Bi2Te3 [Pnma]
functional: RPBE
electron band mass: 0.20 m_e
expt.: Bi2Te3 (tetradymite, R-3m): electron mass = 0.58 m_e (density-of-states)

trigonal GeO4Si [P312]
functional: PBE0
theoretical energy gap: 7.03 eV